First-principles data

| compound | space group | theory | highest spin magnetic moment among all atomic sites [μ_B] |
|---|---|---|---|
| Cu₉EuMg₂ | P6₃/mmc | r2SCAN+D3(BJ) | 6.662 |